Calculated properties

Calculations on the (331) surface of VMo3 (Fm-3m) with DFT-r2SCAN yield a work function of 4.28 eV. Calculations on the (301) facet of InAg8 (#139) with DFT-r2SCAN yield a work function of 4.45 eV.